Compound  System  Functional  Remark  Result
freestanding (001)-oriented ZrO2 thin film 6 cation layers thick, cut from the ferroelectric orthorhombic Pca2_1 phase  polar axis c, with 1 H2O taken up on each face per 27 Å² cell, faces named by its polarization as cut  LDA on r²SCAN+rVV10 geometries  the same calculation in r2SCAN+rVV10 missed its lab check; the film left that phase as it relaxed, and what it became depends on the search; rough, as the bare film leaves this phase  energy change from the bare film (per H2O taken up, negative if favorable) -2.163 eV
a free-standing (001) film of 8 cation layers cut from polar orthorhombic (Pca21) Hf0.5Zr0.5O2  polar axis c, Hf and Zr in alternate planes, with 1 × (F⁻ added on the positive face and O replaced by F on the negative face) per 26 Å² cell  LDA on r²SCAN+rVV10 geometries  not checked against measurements; rough, as the bare film leaves this phase  energy change from the bare film (per pair of charges put on the faces, taking up HF and giving off H2O, negative if favorable) -1.814 eV
a free-standing (111) film of 5 cation layers cut from polar orthorhombic (Pca21) HfO2  polar axis c, with 1 × (O replaced by N on the positive face and H⁺ added on the negative face) per 45 Å² cell  LDA on r²SCAN+rVV10 geometries  not checked against measurements  energy change from the bare film (per pair of charges put on the faces, taking up NH3 and giving off H2O, negative if favorable) 0.252 eV